amorphous Al2O3 with 7.2 F per nm², surface Al atom (bonded to 3 O and F, and to F of the adsorbate; 3.0 Å below the adsorbate-free surface's top heavy atom) beside reacted HF (split into F (on Al) and H (on O)), coverage 0.90 per nm²; r2SCAN ΔSCF on r2SCAN+rVV10 geometries (remark: its lab check passed, but had no case like this; one small patch, and a learned potential made the glass; the surface is metastable, as it has a lower form; its calibration, in a metal, may not carry over; other products may be lower); core-level Al 2p3/2 binding energy (from the vacuum level of the adsorbate-free surface, calibrated to one measured line): 81.57 eV
pristine NiAl (110) facet, surface Al atom (bonded to 6 Ni and 2 Al, and to C of the adsorbate; 0.2 Å above the adsorbate-free surface's top heavy atom) beside intact adsorbed CF3, 1.08 nm⁻² coverage; r2SCAN ΔSCF on r2SCAN+rVV10 geometries (remark: its lab check passed, but had no case like this; its calibration, in a metal, may not carry over; at best metastable, as a reacted form is lower); core-level Al 2p3/2 binding energy (from the Fermi level, calibrated to one measured line): 72.25 eV
clean Al(111), surface Al atom (bonded to 9 Al, and to Cl of the adsorbate; 0.1 Å above the adsorbate-free surface's top heavy atom; one of 2 alike) beside intact adsorbed BCl3, 0.91 nm⁻² coverage; RPBE ΔSCF on r2SCAN+rVV10 geometries (remark: its lab check passed, but had no case like this); core-level Al 2p3/2 binding energy (from the Fermi level, calibrated to one measured line): 73.03 eV; core-level Al 2p3/2 binding-energy shift (relative to the substrate's own line): 0.39 eV